First-principles data

DFT (LDA) run on Co6TaGeSi (P-6) finished: magnetization M = 0.17 μB per atom
DFT-PBE run on Co₃Pt₂Pd₂ (I4/mmm) finished: magnetization M = 0.92 μB per atom
TPSS run on ordered MnSe₀.₅Te₀.₅ (P6̄m2) finished: magnetization M = 0.00 μB per atom
PBE+U run on Na₂CoSnO₄ (Pc) finished: magnetization M = 0.38 μB per atom
DFT (LDA) run on beta-manganese(IV) oxide (P4₂/mnm) (remark: not the ground state) finished: magnetization M = 0.90 μB per atom
DFT (r2SCAN) run on zb-manganese monoarsenide finished: magnetization M = 2.00 μB per atom; vs measured: MnAs (NiAs type, P63/mmc): saturation moment per atom 1.7 μB (extrapolated to 0 K, magnetization)
LAK run on SnVGe₂ (P4̄m2), lattice fixed to that of SnSiGe₂ finished: magnetization M = 0.25 μB per atom
PBE+U run on cubic perovskite potassium trifluoronickelate, uniaxial strain ε = +2.4% along [110] finished: magnetization M = 0.00 μB per atom
AM05 run on PdNi (P-6m2) finished: magnetization M = 0.54 μB per atom
DFT-PBE run on Heusler FeCo2In (Fm-3m), -2% uniaxial strain along [111] finished: magnetization M = 1.28 μB per atom
optB88-vdW run on Mn₂Ni₄MgSi (R3̄m) finished: magnetization M = 0.98 μB per atom
DFT (LDA) run on Ca₂TiMnO₆ (P4/mmm) finished: magnetization M = 0.30 μB per atom